cubic HgBe₃S₄ (P4̄3m, cubic) was studied in PET-OMat-S (machine-learned potential), where its bulk modulus B equals 80 GPa.